DFT results

We ran r²SCAN+rVV10 on the reaction Si-Si + H2O → Si-OH + H-Si of one molecule with one Si-Si bond in non-crystalline SiC hydrogenated to 42 at.% H (cell formula Si40C44H60) (typical-bond average, N = 3) (remark: this method missed its lab check on reaction energies; the glass is a bond-switching model; many such bonds gave no path) and found that its energy of reaction from the separated gas molecule and glass, negative when energetically favored is 0.05 eV.

When single Mn atom on freestanding pristine monolayer TiS2 in the 1T phase (transition state for permeation through the layer) is calculated with r²SCAN+rVV10, the deformation energy, E_def, of the 2D sheet is 3.13 eV.

We ran transition-state theory on CCSD(T)//PBE0-D3(BJ) on the gas-phase reaction Hf(OMe)3(OiPr) → HfH(OMe)3 + Me2CO (remark: not checked against measurements; the saddle lies below the separated products) and found that its log10 of the high-pressure-limit rate constant in s⁻¹ at 200 °C is -8.8, its log10 of the high-pressure-limit rate constant in s⁻¹ at 300 °C is -4.9 and its log10 of the high-pressure-limit rate constant in s⁻¹ at 400 °C is -2.2.

When a Zn atom (bonded to 4 O at 1.91 to 2.19 Å) in amorphous InGaZnO_x (In/Ga/Zn molar ratio 2/1/2) (sample 3, generated by quenching, no defect introduced) is calculated with HSE06 on r²SCAN geometries (remark: such values missed their lab check; a learned potential made the glass), the ⁶⁷Zn quadrupolar coupling constant C_Q is 34.2 MHz.